an isolated pair of neutral Cr and As atoms, lowest electronic state found, spin-unrestricted; scalar-relativistic r²SCAN; net number of unpaired spins (0.6 Å apart) 1; net number of unpaired spins (0.7 Å apart) 1; net number of unpaired spins (0.8 Å apart) 1; net number of unpaired spins (0.9 Å apart) 1; net number of unpaired spins (1 Å apart) 1; net number of unpaired spins (1.2 Å apart) 5
pseudomorphic Nb/V(100); rev-vdW-DF2 (remark: the same calculation in r2SCAN+rVV10 missed its lab check on wetting); energy per atom to add monolayer 1 from the unstrained bulk metal (negative if it wets) -0.09 eV; energy per atom to add monolayer 2 from the unstrained bulk metal 0.43 eV; energy per atom to add monolayer 3 from the unstrained bulk metal 0.18 eV; change in surface energy from the first monolayer, against the bulk metal -0.16 J/m²
splitting of adsorbed SiFI3 into adsorbed SiFI2 and one iodine adatom on the silicon-terminated (10-11) plane of hexagonal MoSi2; RPBE//rev-vdW-DF2 (remark: not checked against measurements; an adsorbate has partly split; the surface itself rearranges); reaction energy (each species adsorbed separately) -0.92 eV
body-centered cubic Nb; r²SCAN + SOC + Boltzmann transport (remark: the phonons aren't converged; the mean free path is too short for Boltzmann transport to be reliable); phonon-limited resistivity at 295 K 19.5 μΩ cm; phonon-limited resistivity at 373 K 24.9 μΩ cm; phonon-limited resistivity at 673 K 44.1 μΩ cm
(2×1)-reconstructed Ge(100) surface with each dimer atom capped by a single H, etch step (*Ge)2(*GeH)GeH + F(g) → (*Ge)2(*GeH)Ge• + HF(g) (F• taking H), simulation box with 1.28 nm² in-plane area; r²SCAN+rVV10 (remark: this method missed its lab check on barriers; a lower path may exist; no saddle was found; semilocal DFT tends to lower or remove radicals' barriers); activation barrier (from the start of the path) 0.00 eV; overall barrier (largest rise from any state to a later one, desorption included) 0.19 eV
the Si vacancy on Mo/Si-terminated A15 Mo3Si(100), ideal cut, lowest-energy termination; DFT (r2SCAN) (remark: this method missed its lab check on pure metals' adatoms; a lower path may exist); migration barrier (along the faster of two perpendicular surface axes) 2.65 eV; activation energy of diffusion, formation plus migration (along the faster of two perpendicular surface axes, stoichiometric crystal at 300 °C) 5.62 eV; migration barrier (along the slower of two perpendicular surface axes) 4.04 eV; activation energy of diffusion, formation plus migration (along the slower of two perpendicular surface axes, stoichiometric crystal at 300 °C) 7.00 eV
a fault with a vector of about [0.6 -0.7 0.5], which began as the Ir-rich antiphase boundary on (2 1 0) with displacement vector 1/2[1 -1 1] in CsCl-type IrAl; DFT (r2SCAN) (remark: it slid to another displacement vector as it relaxed); radius of the largest interstitial hole, to the nearest nucleus 1.89 Å
180° domain boundary on (10-10) in wurtzite Ga0.667Y0.333N, IDB* zigzag wall, one random alloy configuration, 216-site supercell; LDA on r²SCAN+rVV10 geometries (remark: not checked against measurements); wall energy 169 mJ/m²; mean barrier for the wall to move one step, held flat 312 mJ/m²